## Li2Cu4AuAsCl (No. 129)
r2SCAN results
ρ: 7.15 g/cm3
energy relative to the most stable decomposition products: 26 meV per atom
crystal binding energy relative to isolated atoms: 3.52 eV/atom
DOS at the Fermi level: 0.31 per eV per atom